First-principles data

r²SCAN run on 3C-carborundum (space group F-43m, #216), scandium on the silicon site finished: Sc–C nearest-neighbour bond length for charge 0 = 2.11 Å, off-centre displacement of the Sc atom at charge 0 = 0.10 Å